Crystal  Space group  Case  Functional  Remark  Result
AuAg₄SbTe₄  Cmc2₁, no. 36  -  r2SCAN+rVV10  -  volume per atom 26.8 Å³/atom
Ba₅Te₄Se  I4/m, no. 87  temperature: 300  Boltzmann equation in PET-MAD (on a structure that the potential relaxed and DFT didn't)  -  orientationally averaged κph at T = 300 K from the BTE with MLIP force constants 3.70 W/(m·K); phonon thermal conductivity in the direction of highest conductivity at 300 K from Boltzmann transport calculations with an ML potential 3.90 W/(m·K); phonon thermal conductivity κph in the direction where it is lowest, from the Boltzmann equation with an ML potential at 300 K 3.60 W/(m·K); κph anisotropy ratio (max/min, 300 K, MLFF + BTE) 1.07; mean lattice contribution to the thermal conductivity at 300 K with all elements monoisotopic (Boltzmann equation, machine-learnt potential) 3.80 W/(m·K); avg. phonon linewidth/frequency (300 K, BTE, ML potential) 1.5 %
GaCr₄B₄  Immm, no. 71  -  DFT-PBE  -  calculated density 6.56 g/cm³; energy above the convex hull of competing phases 60 meV atom⁻¹; cohesive energy per atom 5.32 eV/atom; density of states at the Fermi energy 0.49 per eV per atom
Zr₃Np₂Si₄  P2₁/c, no. 14  -  DFT-r2SCAN  -  calculated band gap Eg 0.00 eV
Li₄NaI₅  P3m1, no. 156  -  r2SCAN+rVV10  -  volume per atom 29.2 Å³/atom
MnS  P63/mmc  element: Mn  r2SCAN+U+V (U and V by linear response)  -  highest r2SCAN+U+V on-site magnetic moment 4.47 μB
MnTl₂NaF₆  I4/mmm, no. 139  -  r2SCAN+U  the magnetic order is undecided  magnetic moment 0.40 μ_B/atom
Hf₄Lu₂O₁₁  Cm, no. 8  -  DFT-r2SCAN  -  volume per atom 11.8 Å³/atom
Au₂PtLiO₄  C2/m, no. 12  -  DFT-r2SCAN  -  volume per atom 12.1 Å³/atom
RbClO₄Ne  F-43m, no. 216  -  DD-r2SCANH with spin-orbit coupling  -  calculated band gap Eg 11.09 eV
RuFeRa₂O₆  P-6m2, no. 187  -  r2SCAN+U  -  volume per atom 14.5 Å³/atom
Ir₂MnTi  Fm-3m, no. 225  -  DFT-PBE  -  formation energy from the elements -0.55 eV/atom
Nb₃CeO₉  C2/m, no. 12  -  DFT-r2SCAN  -  volume per atom 12.0 Å³/atom
SiO₂N  Fdd2, no. 43  -  DFT-r2SCAN  -  volume per atom 15.3 Å³/atom
Ni₂Mg₂H  P4/mmm, no. 123  -  DFT-r2SCAN  -  magnetic moment 0.00 μ_B/atom
BiEuSe₂F  P4/nmm, no. 129  -  DFT-r2SCAN  -  volume per atom 24.4 Å³/atom